r2SCAN+U+V predicts that TcOF2 (space group Cc) (element: Tc) has a mean r2SCAN linear-response U of 5.11 eV and an average metal–ligand intersite Hubbard V from linear response (r2SCAN) of 1.71 eV.

r2SCAN+U+V predicts that AgCrSe2 (space group R3m) (element: Cr) has a mean r2SCAN linear-response U of 5.93 eV and an average metal–ligand intersite Hubbard V from linear response (r2SCAN) of 0.45 eV.

r2SCAN+U+V gives Fe5F14 (space group Cmmm) (element: Fe) a mean r2SCAN linear-response U of 5.18 eV and an average metal–ligand intersite Hubbard V from linear response (r2SCAN) of 1.35 eV.

r2SCAN+U+V gives FeB2O4 (space group P-1) (element: Fe) a mean r2SCAN linear-response U of 6.29 eV and an average metal–ligand intersite Hubbard V from linear response (r2SCAN) of 0.72 eV.

r2SCAN+U+V gives Li2Mn2OTe2 (space group I4/mmm) (element: Mn) a mean r2SCAN linear-response U of 4.81 eV and an average metal–ligand intersite Hubbard V from linear response (r2SCAN) of 0.13 eV.

r2SCAN+U+V predicts that Li3Fe2V3O8 (space group P-1) has a mean r2SCAN linear-response U of 6.27 eV and an average metal–ligand intersite Hubbard V from linear response (r2SCAN) of 0.73 eV.

r2SCAN+U+V gives K2CrSe2 (space group Immm) (element: Cr) a mean r2SCAN linear-response U of 5.71 eV and an average metal–ligand intersite Hubbard V from linear response (r2SCAN) of 0.24 eV.

r2SCAN+U+V predicts that FeGe2S5 (space group C2221) (element: Fe) has a mean r2SCAN linear-response U of 6.31 eV and an average metal–ligand intersite Hubbard V from linear response (r2SCAN) of 0.55 eV.

r2SCAN+U+V predicts that CuFeO(OH)2F (space group Cc) (element: Fe) has a mean r2SCAN linear-response U of 5.08 eV and an average metal–ligand intersite Hubbard V from linear response (r2SCAN) of 0.79 eV.

r2SCAN+U+V gives CuCl2 (space group I-42d) (element: Cu) a mean r2SCAN linear-response U of 5.53 eV and an average metal–ligand intersite Hubbard V from linear response (r2SCAN) of 0.12 eV.

r2SCAN+U+V predicts that Rb2MoF6 (space group P-3m1) (element: Mo) has a mean r2SCAN linear-response U of 2.93 eV and an average metal–ligand intersite Hubbard V from linear response (r2SCAN) of 1.80 eV.

r2SCAN+U+V gives Cs2KNiF6 (space group I4/mmm) (element: Ni) a mean r2SCAN linear-response U of 6.54 eV and an average metal–ligand intersite Hubbard V from linear response (r2SCAN) of 1.88 eV.

r2SCAN+U+V predicts that Mn2I3Cl (space group C2) (element: Mn) has a mean r2SCAN linear-response U of 3.84 eV and an average metal–ligand intersite Hubbard V from linear response (r2SCAN) of -0.31 eV.

r2SCAN+U+V predicts that KCo2F6 (space group F-43m) (element: Co) has a mean r2SCAN linear-response U of 6.37 eV and an average metal–ligand intersite Hubbard V from linear response (r2SCAN) of 1.12 eV.

r2SCAN+U+V predicts that CrOF (space group Pmn21) (element: Cr) has a mean r2SCAN linear-response U of 5.93 eV and an average metal–ligand intersite Hubbard V from linear response (r2SCAN) of 1.18 eV.

r2SCAN+U+V gives rhombohedral FeF3 (space group R-3c) (element: Fe) a mean r2SCAN linear-response U of 4.89 eV and an average metal–ligand intersite Hubbard V from linear response (r2SCAN) of 1.16 eV.

r2SCAN+U+V predicts that Cr5F12 (space group C222) (element: Cr) has a mean r2SCAN linear-response U of 5.45 eV and an average metal–ligand intersite Hubbard V from linear response (r2SCAN) of 1.08 eV.

r2SCAN+U+V predicts that CuCrF6 (space group R-3) (element: Cu) has a mean r2SCAN linear-response U of 5.95 eV and an average metal–ligand intersite Hubbard V from linear response (r2SCAN) of 0.91 eV.

r2SCAN+U+V predicts that WMoCl6 (space group R32) (element: Mo) has a mean r2SCAN linear-response U of 3.69 eV and an average metal–ligand intersite Hubbard V from linear response (r2SCAN) of 0.40 eV.

r2SCAN+U+V gives LiFeScS3 (space group P6322) (element: Fe) a mean r2SCAN linear-response U of 5.51 eV and an average metal–ligand intersite Hubbard V from linear response (r2SCAN) of 0.16 eV.

r2SCAN+U+V predicts that V3Re2F15 (space group C2) (element: V) has a mean r2SCAN linear-response U of 6.64 eV and an average metal–ligand intersite Hubbard V from linear response (r2SCAN) of 1.87 eV.

r2SCAN+U+V predicts that CaVF5 (space group C2/c) (element: V) has a mean r2SCAN linear-response U of 5.53 eV and an average metal–ligand intersite Hubbard V from linear response (r2SCAN) of 2.26 eV.

r2SCAN+U+V gives Rb2CoPdF6 (space group Fm-3m) (element: Pd) a mean r2SCAN linear-response U of 4.63 eV and an average metal–ligand intersite Hubbard V from linear response (r2SCAN) of 1.50 eV.

r2SCAN+U+V gives TiOCl (space group Pmmn) (element: Ti) a mean r2SCAN linear-response U of 4.58 eV and an average metal–ligand intersite Hubbard V from linear response (r2SCAN) of 0.62 eV.

r2SCAN+U+V gives rutile FeF2 (space group P42/mnm) (element: Fe) a mean r2SCAN linear-response U of 5.74 eV and an average metal–ligand intersite Hubbard V from linear response (r2SCAN) of 1.05 eV.

r2SCAN+U+V gives LiV2F6 (space group R3) (element: V) a mean r2SCAN linear-response U of 5.66 eV and an average metal–ligand intersite Hubbard V from linear response (r2SCAN) of 1.35 eV.